First-principles data

Compound, Space group, Case, Theory, Remark, Result
zinc-blende AlSb, -, P_i, hybrid DFT (HSE06), -, "nearest-neighbour P–Al distance, charge state +1 2.24 Å; nearest-neighbour P–Al distance, charge state -1 2.27 Å"
zinc-blende AlAs, -, P_i, DFT (r2SCAN), -, "nearest-neighbour P–Al distance, charge state 0 2.27 Å; nearest-neighbour P–Al distance, charge state -1 2.22 Å"
InAl7N8, Cm, "P on N's site, an ordered alloy, on the 2a site with 4 Al neighbours at a mean 1.94 Å", DD-RSH-CAM, this charge state isn't settled, "nearest-neighbour P–Al distance, charge state 0 2.24 Å; P displacement from the ideal lattice site, charge state 0 0.07 Å"